First-principles data

formula, space group, system, method, result, measured
spinel magnesium orthogermanate, -, -, GGA-PBEsol, lowest optical phonon at the zone centre (negative if imaginary) 204.2 cm⁻¹; mean electronic relative permittivity 3.380; long-wavelength refractive index (mean over directions) 1.839; birefringence (extraordinary less ordinary index) 0.000, "refractive index 1.768 (spinel, at 589 nm)"
Cr5Mn, Cmmm, -, PET-OMat-S (machine-learned potential), lowest optical phonon at the zone centre (negative if imaginary) 115.3 cm⁻¹, -
URuSb2, P4/nmm, -, PET-OMat-S (machine-learned potential), lowest optical phonon at the zone centre (negative if imaginary) 59.21 cm⁻¹, -
SrPb4Te2Se3, Cm, -, PET-OMat-S (machine-learned potential), lowest optical phonon at the zone centre (negative if imaginary) -34.72 cm⁻¹, -
VPtPdCu, F-43m, -, MACE-MPA-0 (machine-learned potential), lowest optical phonon at the zone centre (negative if imaginary) 108.6 cm⁻¹, -
C5H4N2O2, P21/m, at 1 GPa, PET-OMAD-S+D3(BJ) (machine-learned potential), lowest optical phonon at the zone centre (negative if imaginary) 50.51 cm⁻¹, -
Ba7Ga3O2, Cmmm, -, SevenNet-l3i5 (machine-learned potential), lowest optical phonon at the zone centre (negative if imaginary) 22.47 cm⁻¹, -
C18H4Br4N4S4, P-1, -, PET-OMat-S+D3(BJ) (machine-learned potential), lowest optical phonon at the zone centre (negative if imaginary) 38.92 cm⁻¹, -